First-principles data

Crystal, Symmetry, Theory, Remark, Mixing energy relative to Ni and Co in the Fm-3m structure [meV/atom]
Co7Ni, Fm-3m, RPA@PBEsol, doubtful: it includes the strain energy of another functional's geometry, -6.665